Simulation summary

Crystal & Symmetry & Theory & Longitudinal speed of sound in a polycrystal [km/s] & Transverse speed of sound in a polycrystal [km/s] & Elastic Debye temperature [K] \\
\hline
Pd$_3$Ba$_2$P & Pmm2 & PBEsol & 3.642 & 1.720 & 198.8 \\